DFT results

PBEsol predicts that Sc₂NbB₆ [P6/mmm] has a density of states within about 0.2 eV of the Fermi energy of 0.175 states/eV per atom, a Voigt–Reuss–Hill shear modulus of 242.3 GPa, a VRH Young's modulus of 541.8 GPa, an elastic modulus C11 of 593.0 GPa, an elastic modulus C12 of 49.62 GPa and an elastic modulus C13 of 105.2 GPa.
PET-OMat-S (machine-learned potential) predicts that WPtNi [P4/nmm] has an atomic volume of 14.2 A^3/atom.
PBEsol predicts that cubic CaZrF₆ [Fm-3m] (under biaxial strain of +2.4% in the (001) plane) has an atomic volume of 20.1 A^3/atom.
LDA gives IrCoCuAl₃ [P4mm] a density of states within about 0.4 eV of the Fermi energy of 0.319 states/eV per atom, a spin polarization near the Fermi level of -0.73 % and a largest atomic spin magnetic moment of 0.176 μ_B.
r²SCAN gives LaMoN₃ [Pmc2₁] (uniaxially strained by -0.8% along [010]) a distance from Mo to its farthest first-shell neighbor of 2.013 Å.
r²SCAN gives LiRb₂TeF [P4/mmm] an atomic volume of 29.0 A^3/atom.
HSE06 predicts that CdCN₂ [I-42d] has a calculated minimum direct band gap of 4.106 eV and a hole effective mass (harmonic mean over directions) of 1.621 m0.
PBEsol predicts that GaAl₆BN₈ [P-4m2] has a Debye temperature ΘD from the average sound velocity of 907.0 K.
PBEsol gives MgSnP₂O₈ [C2/m] an electron effective mass m* of 0.55 m0.
HSE06 predicts that zinc-blende BeSe [F-43m] (+0.5% biaxial strain in the (001) plane) has a calculated band gap of 3.46 eV. When unstrained BeSe (adamantine, F-43m) is measured, the band gap is 4.3 eV (300 K).
PBEsol predicts that H4NF [P63mc] (at 3 GPa) has a calculated band gap of 6.39 eV.
r2SCAN+rVV10 gives Ni5Al3 [Cmmm] an atomic volume of 11.3 A^3/atom.
PBEsol predicts that SrMg2As2O8 [R-3] has an atomic volume of 12.1 A^3/atom.
r²SCAN predicts that CaTlSbI4Br2 [C2] has an atomic volume of 42.7 A^3/atom.
HSE06 predicts that LaAgZnGa₂ [F222] has a density of states within about 0.4 eV of the Fermi energy of 0.329 states/eV per atom.
PBEsol predicts that NiPd₄Bi [C2/m] has a calculated band gap of 0.00 eV.
r²SCAN gives alpha-TiPd (under biaxial strain of +1.2% in the (100) plane) a minimum optical phonon frequency ω_min at the Γ point (imaginary modes negative) of 75.32 cm-1.
SCAN+rVV10 gives CsPbO₆I [P312] (under 10 GPa) an atomic volume of 16.1 A^3/atom.
r²SCAN gives Ge5C [P21] (+4.5% uniaxial strain along [010], other dimensions held) an average nearest-neighbor distance of 2.195 Å, a min. C–1NN distance of 2.024 Å and a distance from C to its farthest first-shell neighbor of 2.167 Å.
r²SCAN gives TaW3Mo4 [Pmmm] a density ρ of 14.51 g/cm3, an average nearest-neighbor distance of 2.732 Å, a unit-cell parameter a of 3.173 Å, a length of lattice vector b of 4.488 Å, a c-axis length of 8.973 Å and an average first-shell bond length around the W site of 2.886 Å.
rVV10 predicts that MgTlI₃ [P2₁/m] has a bulk modulus B of 19 GPa.
MACE-MPA-0 (machine-learned potential) gives FeN [I4/mmm] a largest normal-mode wavenumber at the simulation cell's Brillouin-zone center of 249.4 cm-1.
PBEsol predicts that TaCu₃ [P4/mmm] (keeping the FeCu₃ lattice) has a density of states within about 0.4 eV of the Fermi energy of 1.293 states/eV per atom and a largest normal-mode wavenumber at the simulation cell's Brillouin-zone center of 263.7 cm-1.
r²SCAN gives FeNi4 [I4/m] an atomic volume of 10.8 A^3/atom.